Computed values

| formula | symmetry | theory | remark | net magnetization [Bohr magnetons per atom] |
|---|---|---|---|---|
| Mg7TmB16 | P6/mmm, No. 191 | r2SCAN | 4f moments left out | 0.00 |